First-principles data

At the MS0 level, monoclinic CdNa2Te4Th (P2/m, monoclinic) (remark: doubtful: it includes the strain energy of another functional's geometry) shows a formation enthalpy of -0.9 eV per atom.
According to HSE06+D3(BJ), trigonal ordered ReS1.25Se0.75 (P3m1, trigonal) has a formation enthalpy of -0.3 eV per atom.
At the SevenNet-0 (machine-learned potential) level, monoclinic Au2HgS3SeSi (Cm, monoclinic) (remark: doubtful: it relaxed to a cell whose proportions differ from the given one's by over 8%) shows a formation enthalpy of -0.2 eV per atom.
At the MS-B86bl level, Ti2C (P42/mnm) shows a formation enthalpy of -0.7 eV per atom.
According to DFT (PBEsol), tetragonal AsBa4BiO (I4mm, tetragonal) has a formation enthalpy of -1.5 eV per atom.
At the DFT-LDA level, BiPSe2I2 (Pm) shows a formation enthalpy of -0.4 eV per atom.
At the PET-MAD-S 1.6+D3(BJ) (machine-learned potential) level, rhombohedral RbRhS2 (R3m, rhombohedral) shows a formation enthalpy of -1.0 eV per atom.
At the r2SCAN meta-GGA level, cubic AlCaNi4 (F-43m, cubic) shows a formation enthalpy of -0.2 eV per atom.
At the PET-OMAD-S (machine-learned potential) level, cubic AsCu3S4 (P-43m, cubic) shows a formation enthalpy of -0.2 eV per atom. Experiment gives AsCu3S4 (phase not stated) a formation enthalpy of -0.2231 eV/atom (298 K, EMF).
At the r2SCAN meta-GGA level, tetragonal CaS2Sn (P4/nmm, tetragonal) (started as Pmn21) shows a formation enthalpy of -1.4 eV per atom.
According to HSE06 hybrid DFT, cubic BaCaO6SnTi (F-43m, cubic) has a formation enthalpy of -2.7 eV per atom.
At the DFT (PBEsol) level, tetragonal MgScZr2 (I-4m2, tetragonal) shows a formation enthalpy of 0.0 eV per atom.
At the MACE-MPA-0 (machine-learned potential) level, Pd5Pt (P4/mmm) shows a formation enthalpy of 0.0 eV per atom.
According to r2SCAN meta-GGA, PdGa2 (Fm-3m) has a formation enthalpy of -0.4 eV per atom.
According to HSE06 hybrid DFT, orthorhombic GeHfTi (Ima2, orthorhombic) has a formation enthalpy of -0.7 eV per atom.
According to RPA@r2SCAN, ZrIrBi (F-43m) has a formation enthalpy of -0.7 eV per atom.
According to r2SCAN meta-GGA, monoclinic Ga3HfO3Zr5 (Cm, monoclinic) has a formation enthalpy of -1.5 eV per atom.
At the PBEsol+D3(BJ) level, rhombohedral Cs3H4KS4 (R3m, rhombohedral) (remark: doubtful: it includes the strain energy of another functional's geometry) shows a formation enthalpy of -0.9 eV per atom.
At the PET-OMAD-S (machine-learned potential) level, Au3TaTe4 (P-43m) shows a formation enthalpy of -0.1 eV per atom.
At the rSCAN level, cubic CdF6Rb2 (Fm-3m, cubic) (remark: doubtful: it includes the strain energy of another functional's geometry) shows a formation enthalpy of -2.1 eV per atom.
According to DFT (PBEsol), tetragonal Ge2NbO8Sc (I-4, tetragonal) has a formation enthalpy of -2.4 eV per atom.
According to HSE06 hybrid DFT, Mo2PtRh (P4/mmm) (remark: doubtful: it includes the strain energy of another functional's geometry) has a formation enthalpy of -0.3 eV per atom.
At the HSE06 hybrid DFT level, trigonal AsNbO6Sn (P312, trigonal) shows a formation enthalpy of -1.7 eV per atom.
According to OFR2, orthorhombic N4ScZr3 (Cmmm, orthorhombic) has a formation enthalpy of -2.1 eV per atom.
According to DFT-LDA, tetragonal CoCu8 (I4/mmm, tetragonal) (remark: doubtful: it includes the strain energy of another functional's geometry) has a formation enthalpy of 0.1 eV per atom.
According to DFT (PBEsol), trigonal Cd2MgO3 (P3m1, trigonal) has a formation enthalpy of -1.5 eV per atom.
According to r2SCAN meta-GGA, monoclinic BiIn2S6Sb (Pm, monoclinic) has a formation enthalpy of -0.6 eV per atom.
At the HSE06 hybrid DFT level, rhombohedral ordered Sn0.1Ge0.2Si0.7 (R3m, rhombohedral) (remark: doubtful: it includes the strain energy of another functional's geometry) shows a formation enthalpy of 0.1 eV per atom.
At the r2SCAN+D3(BJ) level, orthorhombic Br2Cl2In3O4Sc (Fmm2, orthorhombic) shows a formation enthalpy of -2.0 eV per atom.
At the DFT (PBEsol) level, SrMgSeTe (R3m) shows a formation enthalpy of -1.4 eV per atom.
At the rSCAN level, triclinic AlBeGaSeTe3 (P1, triclinic) (remark: doubtful: it includes the strain energy of another functional's geometry) shows a formation enthalpy of -0.6 eV per atom.
At the SevenNet-l3i5+D3(BJ) (machine-learned potential) level, rhombohedral CdMgO3Zn (R3m, rhombohedral) shows a formation enthalpy of -1.7 eV per atom.